First-principles data

At the harmonic transition-state theory on RPBE//rev-vdW-DF2 level, the dissociation of adsorbed RuOF4 into adsorbed RuOF3 and F on Zn-precovered Ru(0001) (15.7 Zn atoms per nm²) (slab cell with a surface area of 1.02 nm²) (remark: the barrier may be far too high, as the path may not begin at the reactant's lowest pose; may be too fast, as any rise to the separated fragments isn't counted) shows a log10 of the reactive sticking coefficient at 300 °C of 0.0.
According to harmonic transition-state theory on RPBE//rev-vdW-DF2, breakdown of HCOOH* into HCO* and OH* on an Mo(110) surface carrying a preadsorbed I layer of 5.3 atoms per nm² (slab cell with a surface area of 1.12 nm²) (remark: the layer rearranges into a higher form than its reference, and a lower one may exist; any barrier to entering the layer is left out) has a log10 of the reactive sticking coefficient at 300 °C, neglecting site blocking by the layer of -11.5.
At the harmonic transition-state theory on r²SCAN+rVV10//rev-vdW-DF2 level, the reaction Ir(hfac)(CO)2* → Ir(CF3C(O)CC(CF3)O)(CO)2* + H* on Ir(211) precovered with 7.7 NH per nm² (1.82 nm² cell, hfac: hexafluoroacetylacetonate) (remark: the same calculation in rev-vdW-DF2 missed its lab check on clean surfaces' barriers; the barrier may be far too high, as the path may not begin at the reactant's lowest pose; may be too fast, as any rise to the separated fragments isn't counted) shows a log10 of the reactive sticking coefficient at 300 °C, neglecting site blocking by the layer of 0.0.
At the harmonic transition-state theory on optB88-vdW//rev-vdW-DF2 level, the reaction N2H4* → 2 NH2* on Rh(211) precovered with 1.7 (MeCp) per nm² (slab cell with a surface area of 1.78 nm²) (remark: the same calculation in rev-vdW-DF2 missed its lab check on clean surfaces' barriers; the layer has a lower arrangement that the search missed; any barrier to entering the layer is left out) shows a log10 of the reactive sticking coefficient at 300 °C, neglecting site blocking by the layer of 0.0.